Compound	Symmetry	System	Functional	Result
TaTiSi4	P2/c	2 + 2 superlattice	DFT (PBEsol)	near-Fermi-level density of states (DOS, window half-width ≈ 0.4 eV) 0.286 states/eV per atom; polycrystalline shear modulus in the Voigt-Reuss-Hill approximation 129.0 GPa; aggregate Young's modulus Y (VRH) 310.4 GPa; Poisson's ratio (Voigt–Reuss–Hill average) 0.203; longitudinal wave velocity of the polycrystalline aggregate 7.173 km s⁻¹; transverse sound velocity vt of the polycrystalline aggregate 4.380 km s⁻¹
ordered ZnSe₀.₅S₀.₅	P4/nmm	4 + 4 superlattice	hybrid DFT (HSE06)	near-Fermi-level density of states (DOS, window half-width ≈ 0.4 eV) 0.103 states/eV per atom